crystal; symmetry; theory; energy of mixing from La2S3 and La2Se3 in the Pnma structure [meV/atom]
ordered La₂Se₂.₇₅S₀.₂₅; Pm, monoclinic; N12; 2.461